DFT (LDA) predicts that tetragonal HfTiN2S in #107 has a lowest optical phonon at the zone centre (negative if imaginary) of 61.92 cm⁻¹.
PET-OMAD-S (machine-learned potential) gives orthorhombic BeCdSeTe in #24 a bulk modulus of 54 GPa.
DFT (LDA) gives tetragonal TiRh2Li in #123 a density of states within about 0.2 eV of the Fermi level of 0.399 states/eV per atom and a mean Fermi velocity of 5.771 10⁵ m/s.
DFT (PBEsol) predicts that cubic Ra2MgSeO6 in #225 has a lowest optical phonon at the zone centre (negative if imaginary) of 108.4 cm⁻¹.
GFN1-xTB (tight binding) gives Ga2AlP2As in I-4m2 a bulk modulus of 65 GPa.
DFT (PBEsol) gives orthorhombic Li5NBr2 in #71 a lowest optical phonon at the zone centre (negative if imaginary) of 80.56 cm⁻¹.
DFT (r2SCAN) predicts that β-TeO3 (2 GPa) has a change in volume of -1.794 %.
PBEsol+D3(BJ)+U predicts that orthorhombic Cd2HgSnS4 in #25 (remark: doubtful) has a mean electron mass of 0.42 electron masses.
HISS gives triclinic WNb2 in #2 a density of states within about 0.2 eV of the Fermi level of 0.749 states/eV per atom.
AM05 gives YMn2Al2C in P4/mmm a calculated band gap of 0.00 eV.
revPBE0+SOC predicts that Sn7STe6 in R-3m (on the lattice of Pb7STe6) has a calculated smallest direct gap of 0.727 eV.
SevenNet-l3i5 (machine-learned potential) gives L12 CrNi3 (+2% uniaxial strain parallel to [001]) a lowest optical phonon at the zone centre (negative if imaginary) of 155.9 cm⁻¹.